Calculated properties

According to rev-vdW-DF2, cleavage of hydrogen from surface-bound C2H5, with CH3CH and H both staying adsorbed, on NiSi2(111) terminated by silicon (remark: this method missed its lab check) has an activation energy (Ea) relative to the adsorbed reactant state of 1.79 eV.
According to DD-PBE0 on HSE06 geometries, Li on Ga's site in wurtzite GaN (P63mc) (charge +1, spin 3/2, about Cs symmetry, nucleus: Li with 4 N at 1.95 to 2.20 Å, part of the defect, 2.13 Å from the atom with the most spin) (remark: a lower, rearranged state exists; the ground state is unsure) has an a_iso(⁷Li) of -6.04 MHz, an anisotropic ⁷Li hyperfine constant b (A∥ = a + 2b) of -0.55 MHz, a ⁷Li quadrupolar coupling constant CQ of 0.18 MHz and a Voronoi spin population of the atom of 0.098 electrons.
According to r2SCAN-D4//ωB97X-D3(BJ), the gas-phase reaction SiCl(CH3)3 + Si(OH)(OSiH3)3 → Si(CH3)3(OSi(OSiH3)3) + HCl (second reactant: a molecular model of a lone silanol; surface modeled: silica) (remark: not checked against measurements) has a ΔH_rxn at 298 K of -19.0 kJ mol⁻¹.
According to rev-vdW-DF2, Ir3Si (I4/mcm) has an enthalpy of formation at 298 K (harmonic approximation) of -0.351 eV/atom.
At the r2SCAN with HSE06 band edges level, a Ta_Hf center in ordered Hf0.5Zr0.5O2 (P21, no. 4) (chemically ordered alloy) (remark: spin-orbit coupling matters here, and is left out; less sure for a partly filled d or f shell; the host's gap may be too narrow; this method missed its lab check) shows a (1+/0) thermodynamic transition level above the valence band edge of 4.60 eV and a (1+/0) thermodynamic transition level below the conduction band edge of 1.11 eV.
According to r2SCAN+rVV10, AlN(10-10), with one F on each top Al and one H on each top N, after adsorbing 1.1 HF per nm² (0.93 nm² cell) (remark: from a provisional projection) has a mean H-F ICOHP for added H bonded to 1 F of -9.37 eV and an average H–F ICOBI of added H atoms coordinated to 1 F of 0.67.
At the RPBE//r2SCAN+rVV10 level, the reaction CH3O3S* → CH3O2S* + O* at a full inhibitor layer of methanesulfonic acid (bound by MeSO3H → CH3SO3* + ½ H2; 6.1 per nm²) on bare (110) face of tungsten (1.48 nm² supercell) (remark: r2SCAN+rVV10 missed its lab check on layers' densities and losses) shows a reaction barrier of 1.29 eV.
At the r2SCAN+rVV10 level, AlHMe2 adsorbed on fluorinated α-Al2O3(0001), with 15.3 bridging F per nm² (not dissociated, surface concentration 0.73E14 cm-2) shows a closest-contact distance between adsorbate Al and surface F atoms not bonded to each other of 2.55 Å.
At the r2SCAN+rVV10//rev-vdW-DF2 level, the reaction Mo(N(CH3)2)3N* → Mo(N(CH3)2)3* + N* on Mo/N-terminated β-Mo2N(001) (remark: the same calculation in rev-vdW-DF2 missed its lab check; no saddle, as the path falls straight to the products) shows an activation energy along the proposed path, from the adsorbed reactant of 0.94 eV.
At the optB88-vdW//rev-vdW-DF2 level, the RhCl(PF3)* fragmentation step giving RhCl* + PF3* on an Rh(211) slab (remark: this method puts whole depositions too far uphill) shows a reaction energy at infinite separation of the adsorbed species of -0.18 eV.
At the DFT-HSE06 level, free-standing 2H-MoS2 monolayer with Sb at the Mo site (remark: such values missed their lab check) shows a (1+/0) thermodynamic transition level above the valence band edge of 0.24 eV, a (1+/0) thermodynamic transition level below the conduction band edge of 1.99 eV, an absolute (+1/0) transition level (vacuum level = 0) of -6.14 eV, a (0/1−) thermodynamic transition level above the valence band edge of 1.08 eV, a (0/1−) thermodynamic transition level below the conduction band edge of 1.14 eV and an absolute (0/-1) transition level (vacuum level = 0) of -5.30 eV.
According to r2SCAN with a full core hole, an O atom (of a hydroxyl; neighbours Zn at 1.87 Å (which has 4 O), Zn at 1.93 Å (4 O); H at 0.989 Å; 0.99 Å from the defect) at interstitial H (charge +1; as a hydroxyl; nearest metals Zn at 2.4 Å, Zn at 2.5 Å, Zn at 2.7 Å, In at 3.1 Å and Ga at 3.4 Å) in amorphous InGaZnO4 with a low mass density of 5.53 g cm⁻³ (smeared by 1 eV, energy axis anchored to the peak position measured for ZnO) (remark: not checked against measurements; a learned potential made the glass; includes a lasting rearrangement of the glass) has an O K-edge absorption cross section at the 1st of 2 peaks of 0.70 Mb and a peak absorption cross section at the oxygen K edge (2nd peak out of 2) of 1.49 Mb.
At the ωB97M-V//ωB97X-D3(BJ) level, the gas-phase dissociative electron attachment e⁻ + Si(OH)(OMe)3 → Si(OH)(OMe)2⁻ + OCH3 (remark: not checked against measurements) shows a thermodynamic threshold energy at 0 K of 3.81 eV.
According to rev-vdW-DF2, the reaction H2* + Cl* → HCl* + H* on Si/Ti-terminated C54-TiSi2(131) (axes a < b < c) (remark: this method missed its lab check; freeing the products takes more than this barrier; a reactant or product has no intact minimum) has an activation energy relative to the separately adsorbed reactants of 1.54 eV.
At the r2SCAN+rVV10 level, a single Pd adatom on one layer of pseudomorphic Pd on Cu(111) (remark: the added element's arrangement is assumed) shows a nearest Pd neighbor distance in the transition-state geometry of the most favorable hop of 2.55 Å, a saddle-point height over the outermost atom of the clean surface, lowest-energy hopping path of 2.10 Å, a q_Bader at the saddle point of the easiest hop of -0.01 e and an adatom local spin magnetic moment, magnitude, by Hirshfeld analysis at the saddle of the minimum-barrier hop of 0.00 μB.
According to DFT-r2SCAN, a C_O center in ZnO (charge 0, Cs symmetry, local vibrational mode: the only one) (remark: may lie within the host's longitudinal optical band) has a mode kinetic energy fraction on the defect C of 0.83, a mode KE fraction on one Zn at 1.99 Å from defect C (higher of 2 values) of 0.02, a lesser of the fractional contributions to the mode kinetic energy from the 2 Zn neighbours 1.99 Å away from the C of the defect of 0.02 and a tilt of the defect C atom's oscillation direction away from the c-axis of 60 degrees.
According to HSE06 (partly with r2SCAN force constants) + T-matrix and Boltzmann transport, a Nb_In center in bixbyite In2O3 (Ia-3, no. 206) (In(C2) site, q = +2, without phonon-carrier scattering) (remark: the same calculation in r2SCAN missed its lab check on dopants that give free carriers; the defect's scattering is probably a little low) has a defect density threshold for 10% suppression of κph at room temperature of 1.3e+20 cm^-3.
According to DFT (LDA), ZrO2 + 6.25 at.% Y + 6.25 at.% Ta (cation basis), orthorhombic Pbca, antipolar (in-plane cell vectors of the polar phase's (001) plane scaled by -2% biaxial strain, own orientation of lowest energy, one special quasi-random Zr28Y2Ta2O64 cell) (remark: not checked against measurements) has a ΔE relative to the polar Pca2_1 film of -43.3 meV per formula unit.
At the LAK on r2SCAN geometries level, 4H-SiC (P63mc) with Sb on 1.56% of the C sites (7.6×10²⁰ cm⁻³) (periodic array of neutral dopants, site beside 4 Si (hexagonal), at the undoped r2SCAN lattice, site symmetry 3m, no spin-orbit coupling) (remark: the same calculation in HSE06 missed its lab check; another form is close in energy, and other methods may prefer it) shows a rigid-band conductivity effective mass of the pure host at the same free-electron density of 0.433 m_e and a rigid-band unscreened plasma energy of the pristine host at equal electron density of 1.55 eV.
According to TASK on r2SCAN geometries, Bi-doped Si3Ge (P-4m2, 2.08% of Si sites substituted, 7.5×10²⁰ cm⁻³) (ordered alloy, periodic array of neutral dopants, site beside 2 Si and 2 Ge, at the undoped r2SCAN lattice, site symmetry mm2, no spin-orbit coupling) (remark: not checked against measurements) has a calculated undoped host band gap of 0.757 eV.
According to rev-vdW-DF2, the Ti(NH2)Br4*-to-Ti(HBr)(NH)Br3* step over the N/Ti-terminated TiN(100) facet (remark: this method puts whole depositions too far uphill) has a reaction energy at infinite separation of the adsorbed species of 1.22 eV.
At the rev-vdW-DF2 level, an ordered monolayer of the alkyne C10H18 (R-C≡CH → RCC* + ½ H2, R = octyl) on Au(111) (clean surface) (3.92 molecules/nm², 2 per cell) (remark: not checked against measurements; without the herringbone reconstruction) shows an average reaction energy per adsorbate (uncoated surface and gas as reference, negative = favourable) of -0.42 eV, an energy change per unit area on reaction of the gas with the uncoated surface (negative if energy is released) of -1.7 eV/nm² and a bare-substrate work function of 5.49 eV.
At the PBE0-D3(BJ)//ωB97X-D3(BJ) level, gaseous Ga(tBu)3 (name: tris(tert-butyl)gallium) (remark: not checked against measurements) shows an ionization energy (adiabatic) of 7.03 eV, an electron affinity E(optimized neutral) − E(optimized anion) of 0.32 eV and a vertical photodetachment energy of the anion of 0.94 eV.
According to ωB97X-D3(BJ), the entrance-channel complex of the gas-phase MoCl4 + AlH(CH3)2 → MoHCl3 + Al(CH3)2Cl exchange reaction (triplet electronic state) has a r(Mo–Cl) of the scissile bond of 2.33 Å, a Mayer bond order of the Mo–Cl bond broken in the reaction of 0.79, a r(Al–H) of the scissile bond of 1.58 Å, a Mayer bond order of the Al–H bond broken in the reaction of 0.96, a separation of the molybdenum and hydrogen atoms between which the reaction forms a bond of 3.55 Å and a molybdenum-hydrogen bond order from Mayer analysis for the bond that the reaction forms of 0.00.
According to r2SCAN+rVV10, the etch step *RuOCl2 + *Cl → RuOCl3(g) (the Ru is an adatom, and takes Cl from the terrace) on Ru(0001) with its terrace covered by 6.0 Cl per nm² (1.01 nm² surface cell) (remark: not checked against measurements; a structure isn't fully relaxed) has an energy barrier of 0.24 eV and a reverse activation barrier relative to the adsorbed products of 0.08 eV.
At the DFT-r2SCAN level, interstitial Cu in amorphous La2Si2O7 (most stable site in each amorphous cell, cell-averaged) (remark: not checked against measurements; a learned potential made the glass) shows a (2+/1+) thermodynamic transition level above the valence band edge of 1.71 eV and a (1+/1−) thermodynamic transition level above the valence band edge of 3.61 eV.
At the DFT-PBEsol level, F_O in a stack of (001)-oriented m-HfO2 between (001)-oriented TaC electrodes (interface #1, 2.1 Å from the electrode's outermost atomic layer, first shell of 2 Hf and 1 Ta, 7.5×10¹³/cm²) (remark: one site in one model; only metastable here; not checked against measurements) shows an E_form (EF = electrode Fermi level, μ referenced to molecular F2 and O2) of 0.51 eV.
At the r2SCAN+rVV10 level, Hf0.5Zr0.5O2 (polar orthorhombic Pca2₁) doped with Yb on 12.5% of the cation sublattice and charge-balanced by vacancies on 3.12% of O sites (0 GPa, one Hf14Zr14Yb4O62 quasirandom supercell, lowest of the unconstrained ferroelectric switching paths found, 32 formula units) (remark: 4f levels left out) shows a volume per cation site (TS) of 34.13 Å^3 and a calculated bandgap energy (at the transition state) of 4.12 eV.
At the r2SCAN + transition-state theory with r2SCAN vibrations level, Ru_Si-V_Si pair in Ru2Si (Pnma, no. 62) (remark: this method missed its lab check on diffusion in compounds; its lowest form is Ru vacancy plus 2 × Ru on Si's site; a lower path may exist) shows a log₁₀ of the defect's own diffusivity parallel to b (cm²/s, not multiplied by defect concentration) at 300 °C of -32.8.
At the r2SCAN+rVV10//rev-vdW-DF2 level, Ni(CH3)Cl* + H* → NiCl* + CH4* on NiAl(110) (Al/Ni termination) (remark: this method puts whole depositions too far uphill) shows a reaction energy at infinite separation of the adsorbed species of 0.00 eV.
At the DFT-PBEsol level, the band of the torsion of CH3 bonded to C (mixed with the torsion of CH3 bonded to N; one mode per cell) at the reacting site after the step Hf(NEtMe)4 → Hf(NEtMe)3* + NEtMe* on bare β-Si3N4(0001) (1.5 nm² cell) (remark: not checked against measurements; the product may have lower forms; less sure, as it couples to atoms that were held; rough, from few k-points) shows an in-plane IR intensity per cell (x + y) of 11 km/mol.
At the rev-vdW-DF2 level, the reaction SiHCl2* → SiCl2* + H* on Ni/Si-terminated NiSi(111) (remark: not checked against measurements) shows a reaction energy at infinite separation of the adsorbed species of -0.55 eV.